bixbyite Sc2O3, Mn at the Sc position, on the 8a site with 6 O neighbours at a mean 2.12 Å by DD-RSH-CAM (remark: this charge state isn't settled) -> nearest-neighbour Mn–O distance, charge state +4 1.86 Å, Mn dopant offset from the lattice site at q = +4 0.10 Å, nearest-neighbour Mn–O distance, charge state +1 1.94 Å, Mn dopant offset from the lattice site at q = +1 0.00 Å, nearest-neighbour Mn–O distance, charge state 0 1.98 Å, Mn dopant offset from the lattice site at q = 0 0.00 Å
ZrHfO4 (No. 2), Mn at the Zr position, an ordered alloy by r²SCAN -> nearest-neighbour Mn–O distance, charge state +1 1.85 Å, Mn dopant offset from the lattice site at q = +1 0.33 Å
rhombohedral AlLaO3 (No. 167), Mn at the Al position by HSE (remark: this charge state isn't settled) -> nearest-neighbour Mn–O distance, charge state +4 1.88 Å, Mn dopant offset from the lattice site at q = +4 0.00 Å, nearest-neighbour Mn–O distance, charge state +1 1.88 Å, Mn dopant offset from the lattice site at q = +1 0.00 Å, nearest-neighbour Mn–O distance, charge state 0 1.88 Å, Mn dopant offset from the lattice site at q = 0 0.00 Å
rhombohedral TiZrPb2O6 (No. 160), Mn at the Ti position by r²SCAN -> nearest-neighbour Mn–O distance, charge state -2 2.07 Å, Mn dopant offset from the lattice site at q = -2 0.04 Å
cubic Dy2O3, Mn at the Dy position, on the 8a site with 6 O neighbours at a mean 2.28 Å by DD-RSH-CAM (remark: this charge state isn't settled) -> nearest-neighbour Mn–O distance, charge state 0 2.00 Å, Mn dopant offset from the lattice site at q = 0 0.00 Å, nearest-neighbour Mn–O distance, charge state -1 2.27 Å, Mn dopant offset from the lattice site at q = -1 0.00 Å, nearest-neighbour Mn–O distance, charge state -2 2.15 Å, Mn dopant offset from the lattice site at q = -2 0.02 Å